Simulation summary

With r2SCAN, we obtain for Au$_{2}$In$_{6}$Sn intermetallic (P$\bar{3}$m1) a density of states within about 0.4 eV of the Fermi level of 0.302 states/eV per atom.
Calculations on Sr$_{2}$HfPbO$_{6}$ (strontium hafnium lead oxide) (P4/m) with PBEsol yield a calculated band gap of 1.38 eV.